Computed values

rev-vdW-DF2//r2SCAN+rVV10 predicts that the reaction O-H* + GaMe3 → O-GaMe2* + CH4 (first ligand exchange) on hydroxylated monoclinic HfO2(-111) with 2.3 terminal OH, 2.3 bridging OH and 2.3 H2O per nm² (slab model with a 1.31 nm² lateral cell) (remark: not checked against measurements) has a reaction energy from separated reactants to separated products of -1.82 eV, a reaction energy from separated reactants to separated products, best site found of -1.95 eV, an energy of the adsorbed products relative to the separated reactants, before desorption of -2.05 eV and an energy required to desorb the gaseous product of 0.23 eV.